{"formula": "rock salt titanium nitride", "sg": "Fm3̄m", "case": "+0.8% biaxial strain in the (111) plane", "xc": "PBEsol", "calculated band gap [eV]": 0.00, "experiment": "unstrained TiN (rock-salt (B1), Fm-3m): band gap 0 eV (a metal, no gap)"}
{"formula": "oldhamite (calcium sulfide)", "case": "at 0.5 GPa", "xc": "GLLB-SC", "calculated band gap [eV]": 4.69, "experiment": "CaS (Fm-3m) at ambient pressure: band gap 4.41 eV"}
{"formula": "rubidium hexafluoroarsenate", "sg": "R3̄", "xc": "HSE06", "calculated band gap [eV]": 7.37}
{"formula": "Co1 Cu3 Ni2", "sg": "Cm", "xc": "vdW-DF-C09", "calculated band gap [eV]": 0.00}
{"formula": "ReRh", "sg": "P4/mmm", "case": "-1% uniaxial strain along [110]", "xc": "vdW-DF-C09", "calculated band gap [eV]": 0.00}
{"formula": "NbSnSe2Te2", "sg": "P-6m2", "case": "at 3 GPa", "xc": "LDA", "calculated band gap [eV]": 0.00}
{"formula": "In1 N8 Sc6 Y1", "sg": "C2/m", "xc": "HSEsol", "calculated band gap [eV]": 1.33}
{"formula": "ordered Ga₀.₅Al₀.₅N", "sg": "P3m1", "xc": "r2SCAN", "calculated band gap [eV]": 3.39}
{"formula": "wurtzite copper hydride", "xc": "HSEsol", "calculated band gap [eV]": 1.48}
{"formula": "Co1 Fe1", "sg": "P6̄m2", "xc": "PBE", "remark": "doubtful", "calculated band gap [eV]": 0.00, "experiment": "Co1 Fe1 (phase not stated): band gap 0 eV (metallic, no gap)"}
{"formula": "lithium cobalt oxide", "sg": "P6₃mc", "xc": "GW (G₀W₀@PBE)", "remark": "doubtful: differences from other cells or methods may come from unequal k-meshes, smearings or other settings", "calculated band gap [eV]": 1.96}
{"formula": "PdRuNi2Ge2Si2", "sg": "Pm", "xc": "PBE", "calculated band gap [eV]": 0.00}
{"formula": "ZnAl2P2I2", "sg": "C2", "case": "-2% biaxial strain in the (001) plane", "xc": "HSE06@PBE", "calculated band gap [eV]": 1.90}
{"formula": "TaMn2", "sg": "P63/mmc", "xc": "LAK", "calculated band gap [eV]": 0.00}
{"formula": "As1 Ge1 Se1", "case": "atomically thin sheet, +3% biaxial strain in its plane", "xc": "PBEsol", "calculated band gap [eV]": 1.63}
{"formula": "1T-hafnium disulfide", "case": "-1% uniaxial strain along [1-100]", "xc": "HSE06@PBE", "calculated band gap [eV]": 1.68, "experiment": "unstrained HfS2 (P-3m1): band gap 1.96 eV"}